At the HISS level, Cl on O's site in amorphous Ga-Zn oxide (Ga:Zn = 1:2) (at an O site originally bonded to Ga at 1.85 Å, Zn at 1.97 Å, Zn at 2.02 Å, Zn at 2.12 Å) (remark: a learned potential made the glass; not checked against measurements; one site in one model) shows a reaction energy of filling the O vacancy (negative if favourable) (from ½Cl2, charge 0 when empty and +1 when filled, Fermi level at the conduction band minimum) of -1.57 eV and a reaction energy of filling the O vacancy (negative if favourable) (from ½Cl2, charge +2 when empty and +1 when filled, Fermi level at the conduction band minimum) of -3.00 eV.
At the PBEsol + Boltzmann transport level, clean and atomically smooth fcc Rh(110) surface (primitive surface cell) (remark: the same calculation in r2SCAN missed its lab check) shows a diffuseness 1 - p of electron scattering (share of drift momentum lost, 0 if specular) of 0.512, an added resistivity times thickness per surface of a thick film (averaged over current directions) of 3.07 μΩ cm nm, an added resistivity times thickness per surface of a thick film (current along [1-10]) of 2.23 μΩ cm nm, an added resistivity times thickness per surface of a thick film (current along [001]) of 3.90 μΩ cm nm, a diffuseness 1 - p of electron scattering (share of drift momentum lost, 0 if specular) (before relaxation) of 0.556 and an added resistivity times thickness per surface of a thick film (if it were fully diffuse) of 6.00 μΩ cm nm.
At the r²SCAN+rVV10 level, the reaction O-H* + HfCp2Cl2 → O-Hf(C5H5)Cl2* + CpH (HfCp2Cl2 = dichlorobis(cyclopentadienyl)hafnium) on OH-terminated amorphous SiO2 (4.1 OH nm⁻²) (1.45 nm² cell) (remark: this method missed its lab check on barriers; a higher saddle may lie on the way; one patch of a glass that a learned potential made; the adsorbed and transition states count from slightly different forms of the surface; the slab has a lower form) shows an activation barrier (from the adsorbed state) of 1.38 eV.
According to PBEsol (partly with r²SCAN force constants) + T-matrix and Boltzmann transport, a Br_Ge center in zinc-blende Ge0.5Si0.5 (ordered model, charge +1, no free-carrier scattering, 1e20 defects/cm³) (remark: the same calculation in r2SCAN missed its lab check on dopants that give free carriers; rough, as its electronic state depends on the k-points; the real, disordered material conducts heat much less well) has a mean phonon-defect scattering rate from the mass change alone (0.5 THz) of 0.00012 ns⁻¹, a mean phonon-defect scattering rate from the mass change alone (1 THz) of 0.0022 ns⁻¹, a mean phonon-defect scattering rate from the mass change alone (1.5 THz) of 0.014 ns⁻¹, a mean phonon-defect scattering rate from the mass change alone (2 THz) of 0.089 ns⁻¹, a mean phonon-defect scattering rate from the mass change alone (3 THz) of 1.1 ns⁻¹ and a mean phonon-defect scattering rate from the mass change alone (4 THz) of 0.91 ns⁻¹.